Computed values

1. SiIOC(CH3)(CHC(CH3)(O)) adsorbed on Ni/Si-terminated NiSi(010) (axes b < a < c): rev-vdW-DF2 shortest bond from adsorbate C to surface Ni 2.14 Å, shortest bond from adsorbate C to surface Si 1.98 Å, shortest bond from adsorbate O to surface Si 1.71 Å, shortest bond from adsorbate Si to surface Ni 2.25 Å, shortest bond from adsorbate Si to surface Si 2.39 Å, longest C-C bond length within the adsorbate 1.52 Å
2. Ni(111) with adsorbed CH3C(CH2)CH3: rev-vdW-DF2 shortest bond from adsorbate C to surface Ni 2.02 Å, longest C-C bond length within the adsorbate 1.51 Å